First-principles data

HSE06 on r2SCAN geometries run on amorphous In-Ga-Zn oxide (In:Ga:Zn = 3:1:1), O atom (bonded to 3 In and 1 Ga; 2.72 Å from the defect) at an O vacancy (charge +2; the missing O was bonded to 3 In; nearest metals In at 2.2 Å, In at 2.5 Å, In at 3.1 Å, Ga at 3.5 Å and In at 3.5 Å) (remark: such values missed their lab check; a learned potential made the glass) finished: quadrupole coupling C_Q of ¹⁷O = 3.57 MHz